First-principles data

Calculations on MgHg4TeSe4 (I-4) with r2SCAN+rVV10 yield a bulk modulus of 50 GPa.

With DFT (r2SCAN), we obtain for Zn2Hf4N3 (P-3m1) a bulk modulus of 167 GPa.

With DFT (r2SCAN), we obtain for Hf9C6Sb2 (C2/m) a bulk modulus of 156 GPa.

With r2SCAN+rVV10, we obtain for Pt2SnBi (Pmmn) a bulk modulus of 133 GPa.

With DFT (r2SCAN), we obtain for LuCo4B4 (P42/n) a bulk modulus of 231 GPa.

Calculations on CaYAlSi (Amm2) with DFT-PBEsol yield a bulk modulus of 62 GPa.

With DFT (r2SCAN), we obtain for Li4Zn5Ga2SiAs8 (P-42m) a bulk modulus of 64 GPa.

Calculations on CrTiTaO6 (Cmm2) with r2SCAN+U yield a bulk modulus of 235 GPa.

With DFT (r2SCAN), we obtain for RhInSn (Fmmm) a bulk modulus of 109 GPa.

Calculations on Bi3Ga5O12 (R3c) with r2SCAN+rVV10 yield a bulk modulus of 158 GPa.

Calculations on TiMoCo2Si2 (Pmn2_1) with DFT (r2SCAN) yield a bulk modulus of 232 GPa.

Calculations on KAgCO3 (Ibca) with DFT (r2SCAN) yield a bulk modulus of 39 GPa.

Calculations on Hf4ZnGa11 (P4mm) with DFT (r2SCAN) yield a bulk modulus of 111 GPa.

Calculations on ordered ScAs0.5P0.5 (R-3m) with DFT (r2SCAN) yield a bulk modulus of 97 GPa.

Calculations on Pr3Si2 (R-3) with DFT-PBEsol yield a bulk modulus of 52 GPa.

Calculations on Sc2B3C (P6/mmm) with DFT-PBEsol yield a bulk modulus of 219 GPa.